Computed values

We ran DFT (r2SCAN) on a Ga atom (bonded to 5 O; to 4 O without the defect; 3.49 Å from the defect) at interstitial H (charge +1; as a hydroxyl; nearest metals Zn at 2.3 Å, Zn at 2.4 Å, Ga at 2.4 Å, Ga at 2.5 Å and In at 3.0 Å) in amorphous 2:3:1 indium-gallium-zinc oxide (remark: such values missed their lab check; a learned potential made the glass) and found that its ⁷¹Ga quadrupole coupling C_Q (eQV_zz/h) is 14.9 MHz and its EFG tensor asymmetry is 0.44.

When a surface Si atom (bonded to C and 2 Si, and to O of the adsorbate; 1.8 Å below the adsorbate-free surface's top heavy atom; one of 2 alike) beside reacted RuO4 (split into HORu (with H from the slab, on C) and 3 × O (on Si)) on Si(111) slab with every first-layer Si terminated by a single CH<sub>3</sub> (areal coverage of 0.87 per square nanometer) is calculated with r²SCAN ΔSCF on r²SCAN+rVV10 geometries (remark: its lab check passed, but had no case like this; other products may be lower), the binding energy E<sub>b</sub> of the silicon 2p3/2 level with respect to the vacuum level of the surface without adsorbates (calibrated to one measured line) is 103.78 eV, the ΔBE(Si 2p3/2) vs. the substrate peak is 0.73 eV, the initial-state contribution to the Si 2p3/2 core-level shift relative to the substrate peak is 0.17 eV and the final-state term of ΔE<sub>B</sub>(Si 2p3/2) relative to the substrate peak is 0.56 eV.

We ran r²SCAN+rVV10 on a polar Pca2_1 Hf<sub>0.5</sub>Zr<sub>0.5</sub>O<sub>2</sub>(001) slab between the (110) faces of two tungsten electrodes shorted together (8 cation planes thick, ordered alloy, bcc W strained to fit the film, abrupt single-domain model, polarization counted from cubic fluorite, with 1/2 O removed and 1/2 F added for each outermost cation at its top interface, at the top electrode) (remark: this method missed its lab check; includes any change in the interface's bonding) and found that its n-type Schottky barrier for P away from the electrode relative to P toward it is -0.59 eV and its effective interfacial screening length is -0.043 Å.

When a surface W atom (bonded to 2 O and 10 W, and to O of the adsorbate; 1.1 Å below the adsorbate-free surface's top heavy atom) beside reacted HCOOH (split into CH2O (on W) and O (on W)) on (110) surface of tungsten with a 2×1 superstructure of oxygen in threefold hollows at half-monolayer coverage (areal coverage of 0.88 per square nanometer) is calculated with PBEsol ΔSCF on r²SCAN+rVV10 geometries (remark: its lab check passed, but had no case like this; other products may be lower), the W 4f7/2 core-level binding energy relative to E<sub>F</sub> (calibrated against one experimental peak) is 32.01 eV and the ΔBE(W 4f7/2) vs. the substrate peak is 0.62 eV.

When the removal of one surface atom as RhCl3(g) on Rh(100) + 3.5 Cl/nm² (adsorbed on the bare surface) (periodic surface cell, 1.15 nm² in area) is calculated with RPBE//r²SCAN+rVV10 (remark: not checked against measurements; an upper bound), the lowest-energy removal cost among the sites examined, any ligands taken off the surface is 5.42 eV.

We ran r²SCAN+rVV10 on the reaction O-H* + CrO2Cl2 → O-CrO2Cl* + HCl (first ligand exchange) on hydroxylated (101) surface of α-cristobalite SiO<sub>2</sub>, 4.9 OH nm⁻², all single silanols (slab model with a 1.63 nm² lateral cell) and found that its zero-point vibrational energy (ZPVE) correction to the barrier height, measured from the adsorbed state is -0.05 eV, its ZPE(TS) − ZPE(separated reactants) is -0.03 eV, its change in zero-point energy on adsorption, before reaction is 0.02 eV and its ZPE(separated products) − ZPE(separated reactants) is -0.12 eV.

We ran HSE06 ΔSCF on r²SCAN geometries on a Zn atom (neighbours O at 1.96, 2.05, 2.12 and 2.30 Å; H at 1.74 Å; nearest metal Zn at 2.82 Å; 1.74 Å from the defect) at an O vacancy holding one H (charge +1; as H on metal; the missing O was bonded to 2 In and 1 Zn; nearest metals Zn at 1.9 Å, In at 2.2 Å, In at 2.5 Å, Zn at 3.2 Å and In at 3.2 Å) in amorphous oxide of In and Zn in the atomic ratio 5:1 (remark: not checked against measurements; a learned potential made the glass; without the cell's charged background, about 0.2 eV higher per unit of positive charge) and found that its core-electron binding energy shift ΔCEBE of Zn 2p from the Zn mean in the defect-free film is 0.48 eV.

We ran hybrid DFT (HSE06) on a copper-on-germanium substitution (Cu<sub>Ge</sub>) in rutile germanium(IV) oxide (P4<sub>2</sub>/mnm) (charge +1, spin 2, about C2v symmetry, nucleus: O with 3 Ge at 1.89 to 1.90 Å, 3.43 Å from the atom with the most spin, mean of 4 alike) and found that its isotropic ¹⁷O hyperfine constant A<sub>iso</sub> is -0.71 MHz, its A<sub>dip</sub>(¹⁷O) (A∥ = A<sub>iso</sub> + 2A_dip) is -1.41 MHz, its e²qQ/h for ¹⁷O is 7.80 MHz, its asymmetry parameter of the electric-field-gradient (EFG) tensor is 0.18, its net spin within the atom's Voronoi cell is 0.028 electrons and its s contribution to the site's PAW-sphere spin magnetisation is 0.001 electrons.

We ran RPBE//rev-vdW-DF2 on the dissociation of Ru(cyclo[CH<sub>2</sub>CHCHCHCHCH])* into Ru* and cyclo[CH<sub>2</sub>CHCHCHCHCH]* on the Al/Ru-terminated RuAl(110) surface (remark: this method puts whole depositions too far uphill; an adsorbate's ring lies on the surface, and has nearly left its metal) and found that its reaction energy for separately adsorbed reactants and products is 0.34 eV.

When a tungsten interstitial defect (W<sub>i</sub>) in sinoite (disilicon dinitride oxide) (lowest-energy state along the hop path) is calculated with hybrid DFT (HSE06) (remark: the supercell may bias an open shell's anisotropy; not checked against measurements), the lowest eigenvalue of the elastic dipole tensor in charge state +2, with the Fermi level at the VBM (positive for lattice expansion) is -11.4 eV, the intermediate principal double-force moment of the defect (elastic dipole, positive = expansive), charge +2, Fermi level at the top of the valence band is -2.2 eV and the largest principal elastic dipole component, q = +2, Fermi level referenced to and set at the VBM (positive sign for lattice dilation) is 5.5 eV.

We ran RPBE on Bi_3 on Mo(110)-(2×1)-O (0.5 ML, threefold hollow sites) (most stable structure located, not reacted with the substrate) (remark: the same calculation in r2SCAN+rVV10 missed its lab check) and found that its binding energy per atom relative to isolated adatoms (positive = bound) is -0.05 eV, its dissociation energy for loss of one atom as an isolated adatom is -0.10 eV and its cluster binding energy per atom with respect to atoms in vacuum (> 0 if bound) is 2.19 eV.

When Ru on Os's site in OsAl (Pm-3m) is calculated with DFT (r2SCAN) (remark: not checked against measurements), the defect formation energy of dissolved Ru, chemical potentials fixed by bulk Ru and bulk Os is -0.53 eV.